First-principles data

Within CCSD(T)//ωB97X-D3(BJ), the reaction GeCl₄(g) + Si₂H₆(g) → GeCl₃SiH₃(g) + SiH₃Cl(g) (remark: not checked against measurements) is found to have a reaction enthalpy at 298 K of -53.7 kJ/mol.

The reaction O-[C3H9Si]* + HfCp2Me2 → O-Hf(C5H5)2Me* + [C3H9Si]Me (HfCp2Me2 = bis(cyclopentadienyl)dimethylhafnium) at a full inhibitor layer of (dimethylamino)trimethylsilane (bound by SiMe3(NMe2) + H* → SiC3H9* + C2H7N; 2.8 per nm²), less one molecule per cell, on amorphous SiO₂ surface with an OH density of 4.1 nm⁻² (1.45 nm² surface unit cell) was studied in optB88-vdW//r²SCAN+rVV10 (remark: not checked against measurements; one patch of a glass that a learned potential made; the slab has a lower form), where its reaction energy (from the separated reactants to the adsorbed products) equals -0.41 eV.

the gas-phase reaction Al(C2H5)2I → Al(C2H5)I + C2H5 was studied in r²SCAN+rVV10//PBE0-D3(BJ) (remark: not checked against measurements), where its reaction enthalpy at 298 K equals 285.8 kJ/mol.

Within r²SCAN with semicore states, an O atom (bonded to 2 Ga and 2 Zn at 1.88 to 2.01 Å) in amorphous InGaZnO4 (cooled at 3 K/ps) (defect-free, quenched sample 8) (remark: such values missed their lab check; a learned potential made the glass) is found to have a quadrupole coupling C_Q of ¹⁷O of 2.85 MHz.

A surface O atom (bonded to 4 La; 0.7 Å below the adsorbate-free surface's top heavy atom) beside reacted MeOH (split into CH3O (on La) and H (on La and O)) on bare hexagonal La₂O₃(0001) surface (0.83 nm⁻² coverage) was studied in r²SCAN+rVV10 (remark: other products may be lower), where its shortest bond length O-La equals 2.29 Å and its longest bond length O-La equals 2.77 Å.

the CHCHCHC_ads → CHCHC_ads + CH_ads step on the Ru/Si-terminated surface of CsCl-type RuSi(110) was studied in r²SCAN+rVV10//rev-vdW-DF2 (remark: the same calculation in rev-vdW-DF2 missed its lab check), where its activation barrier from the adsorbed reactant equals 1.60 eV.

Within r²SCAN, a Ga atom (bonded to 4 O; 3.03 Å from the defect) at interstitial H (charge +1; as a hydroxyl; nearest metals In at 2.6 Å, Ga at 2.6 Å, In at 2.7 Å, Ga at 2.7 Å and Ga at 3.0 Å) in amorphous phase of In-Ga-Zn-O with 2:2:1 cation stoichiometry (remark: not checked against measurements; a learned potential made the glass; without the cell's charged background, about 0.2 eV higher per unit of positive charge; with the core hole its sign may differ) is found to have an initial-state Ga 1s binding-energy shift (relative to its element's mean in the defect-free film) of 0.47 eV and an initial-state Ga 1s binding-energy shift (relative to the same atom without the defect) of 0.13 eV.

the reaction SiI3OH* → SiI3* + OH* on Si-terminated tetragonal MoSi2(112) was studied in RPBE//rev-vdW-DF2 (remark: not checked against measurements), where its reaction energy (each species adsorbed separately) equals -1.20 eV.

gaseous CBr⁻ (triplet, anion of: bromomethylidyne radical) was studied in r²SCAN-D4//ωB97X-D3(BJ) (remark: the singlet is spin-contaminated, so the true gap is probably about twice this), where its electronic energy of the singlet relative to the triplet equals 0.34 eV.

A free-standing 2.45 nm thick (111) film of CoSi2 [Fm-3m] (24 atomic layers, both faces Si-terminated and cut 0.77 Å above the next Co layer, 300 K, current along [10-1]) was studied in PBEsol on rescaled r²SCAN geometries (remark: not checked against measurements), where its ballistic conductance per width (Fermi level shifted by -0.2 eV) equals 26.1 G₀/nm, its ballistic conductance per width (Fermi level shifted by -0.1 eV) equals 24.1 G₀/nm, its ballistic conductance per width (Fermi level shifted by +0.1 eV) equals 23.0 G₀/nm and its ballistic conductance per width (Fermi level shifted by +0.2 eV) equals 20.4 G₀/nm.

Within harmonic transition-state theory on RPBE//rev-vdW-DF2, CH₃C(CH)O* → CH₃CO* + CH* on Ru(0001) is found to have a log10 of the forward rate constant in s⁻¹ (200 °C) of 6.4, a log10 of the forward rate constant in s⁻¹ (300 °C) of 7.4, a log10 of the forward rate constant in s⁻¹ (400 °C) of 8.1 and a log10 of the backward rate constant in s⁻¹ (300 °C, per site at unit coverages) of 5.0.

Within PBE0-D3(BJ)/SMD//B3LYP-D4, the aqueous cleavage of the Si-O bond of Si(OSiH3)2(CH3)-OSiH3 (a cluster model of a low-k organosilicate) by H2O2 (keeping its O-O bond) (3 further explicit waters, etchant at 1 mol/L, associative path) (remark: this method missed its lab check; the change with temperature is unreliable) is found to have a log10 of the Eyring rate per bond in s⁻¹ (80 °C, 1 mol/L of etchant) of -5.0.